Calculated properties

According to r2SCAN, orthorhombic palladium monogermanide (species: O2) has a negative of the reaction energy for O2 uptake of 5.35 eV per molecule and an O2 mass uptake (step 1) of 8.9 %.
At the r2SCAN+rVV10 level, BaMgSbAs (#139) (species: O2) shows a negative of the reaction energy for O2 uptake of 9.37 eV per molecule and an O2 mass uptake (step 1) of 4.5 %.
According to r2SCAN+rVV10, Ta3TeSe5 (#156) (species: O2) has a negative of the reaction energy for O2 uptake of 7.90 eV per molecule and an O2 mass uptake (step 1) of 0.9 %.
According to r2SCAN, CaCu2Si2 (I4/mmm) (species: O2) has a negative of the reaction energy for O2 uptake of 9.81 eV per molecule and an O2 mass uptake (step 1) of 11.1 %.
According to r2SCAN, ordered Ba0.5Sr0.5 (#221) (species: O2) has a negative of the reaction energy for O2 uptake of 11.89 eV per molecule and an O2 mass uptake (step 1) of 7.1 %.
At the r2SCAN+rVV10 level, La2SiBr2 (#12) (species: O2) shows a negative of the reaction energy for O2 uptake of 12.52 eV per molecule and an O2 mass uptake (step 1) of 2.9 %.
According to r2SCAN, LuRh6Ge4 (P-6m2) (species: O2) has a negative of the reaction energy for O2 uptake of 8.73 eV per molecule and an O2 mass uptake (step 1) of 2.2 %.